Ni3Al (space group Pm-3m), P in an interstitial position, p(PH3) = p(H2) = 1 bar, assuming no compound formation / r²SCAN+rVV10 on rescaled r²SCAN geometries (remark: not checked against measurements; run without spin, though r2SCAN would give the crystal moments) / log10 of the equilibrium concentration of dissolved P in atoms per host atom at 100 °C: -4.0 / log10 of the equilibrium concentration of dissolved P in atoms per host atom at 400 °C: -2.3